r²SCAN+rVV10 predicts that the CuAu(101)/Ta-terminated TaN(0001) (tungsten carbide type) interface has a work of separation W_sep of 4.43 J/m², a work of adhesion W_ad (at most 2γ_metal) of 2.81 J/m², a contact angle of 0 ° and a film–substrate separation of 2.23 Å.

r²SCAN+rVV10 gives rhombohedral Ti5Al2C3(0001)/bcc W(100), coincidence cell 4 a work of separation W_sep of 4.72 J/m², a minimum atom–atom distance between film and substrate of 2.51 Å and a contact potential difference Φ(Ti5Al2C3) − Φ(W) of 0.124 eV.

r²SCAN+rVV10 predicts that trigonal AlPO4(0001)/rhombohedral CaPtF6(01-12) has a work of separation W_sep of 1.27 J/m², a minimum atom–atom distance between film and substrate of 1.67 Å and a potential step due to the interface dipole of 1.82 eV.

r²SCAN+rVV10 with HSE06 band edges gives trigonal BaMg2As2(0001) covered by orthorhombic CsCuO(010), coincidence cell 2 a valence band step from BaMg2As2 to CsCuO of -1.25 eV and a conduction band step from BaMg2As2 to CsCuO of -0.637 eV.